With r²SCAN, we obtain for Pd in an interstitial position in HZO [P-1] (alloy with ordered site occupancies) (remark: the spin is unsure; a lower state may be missing) a μ_Pd in the PAW sphere at defect charge state q = +3 of 0.53 μB, a μ_Pd in the PAW sphere at defect charge state q = +1 of 0.65 μB and a μ_Pd in the PAW sphere at defect charge state q = -3 of 0.05 μB.
With r²SCAN, we obtain for Pd on Al's site in MgAl2O4 spinel [Fd-3m] (remark: the spin is unsure) a μ_Pd in the PAW sphere at defect charge state q = -1 of 1.31 μB and a μ_Pd in the PAW sphere at defect charge state q = -2 of 0.76 μB.